NiSi2 in Fm-3m, no. 225, fluorite, sheared on the (001) plane in the [100] direction, all other stresses relaxed to zero | PBEsol (remark: not checked against measurements) | γ_eng at τ_peak: 24.5 %
amorphous 1:1:4 indium-gallium-zinc oxide, O atom (bonded to 2 In and 2 Zn at 1.94 to 2.20 Å), quenched structure 5, no defects | r2SCAN with semicore states (remark: such values missed their lab check; a learned potential made the glass) | C_Q(¹⁷O): 3.37 MHz